isotropic Eliashberg theory in PBEsol run on MoTi₂GeC₂ in P6₃/mmc, no. 194 finished: isotropic Eliashberg Tc = 4.2 K
isotropic Eliashberg theory in PBEsol run on Ti₅ON₄ in R3̄m, no. 166 finished: isotropic Eliashberg Tc = 20.5 K
isotropic Eliashberg theory in PBEsol run on Co₂LaSiB in I4mm, no. 107 finished: isotropic Eliashberg Tc = 0.0 K
isotropic Eliashberg theory in PBEsol run on Li2Rh in P6/mmm finished: isotropic Eliashberg Tc = 0.0 K